The reaction [C6H18NSi2]* + MoO2Cl2 → Cl* + [C6H18NSi2]MoO2Cl* at a full inhibitor layer of hexamethyldisilazane (bound by SiMe3(NHSiMe3) → Si2C6H18N* + ½ H2; 1.7 per nm²) on clean (100)-oriented TiN surface (1.78 nm² cell) was studied in optB88-vdW//r2SCAN+rVV10 (remark: not checked against measurements; a lower path may exist; its electronic state is in doubt; the top may be a constrained point on the way into the layer), where its saddle-point energy relative to the isolated reactants equals -0.36 eV.
Within rev-vdW-DF2//r2SCAN+rVV10, the reaction O-Zr(C5H5)(NMe2)2* + O3 → O-Zr(NMe2)2(C5H5O3)* (oxidant's insertion; following O-H* + ZrCp(NMe2)3 → O-Zr(C5H5)(NMe2)2* + HNMe2; the grafted Zr is bonded to one O of the surface) on α-cristobalite SiO2(101) with 4.9 single silanols per nm² (1.63 nm² cell) (remark: not checked against measurements; one determinant describes ozone poorly) is found to have an energy of the transition state above the separated reactants of -0.21 eV and a reverse reaction barrier of 0.47 eV.
The reaction P-O + H2 → P-H + H-O of one molecule with one P-O bond in P2O5-SiO2 glass with an atomic ratio Si:P of 8:1 (model composition Si32P4O74) (at one 1.58 Å bond picked for a low product, with the attacked P bonded to 4 O, and the leaving O to 1 P and 1 Si at an angle of 147° to the bond) was studied in rev-vdW-DF2 on r2SCAN+rVV10 geometries (remark: barely checked against measurements; the glass is a bond-switching model; probably about 0.2 eV too low, to judge by coupled cluster on molecules; the highest of 2 saddles; the H passes by way of another atom; a higher saddle may lie on the way), where its E(TS) − E(free molecule) − E(empty glass) equals 2.07 eV and its activation barrier ΔE‡ referenced to the molecule's most stable precursor state at the bond equals 2.06 eV.
The reaction Hf(MeCp)2Me(OMe) → Hf(MeCp)2(OMe)* + Me* (Hf(MeCp)2Me(OMe) = methoxo(methyl)bis(methylcyclopentadienyl)hafnium) at a full inhibitor layer of (dimethylamino)trimethylsilane (bound by SiMe3(NMe2) → SiC5H14N* + ½ H2; 2.0 per nm²) on clean (110) facet of W (1.48 nm² cell) was studied in r2SCAN+rVV10 (remark: not checked against measurements; an unconfirmed saddle; the inhibitors move aside, over an unknown barrier), where its saddle-point energy relative to the isolated reactants equals 1.33 eV, its activation energy from the adsorbed state equals 1.93 eV and its ETS(inhibited) − ETS(uninhibited), each at its best site equals 4.41 eV.